Simulation summary

L10-ordered FeAu by r²SCAN => magnetic moment per atom 1.56 μB/atom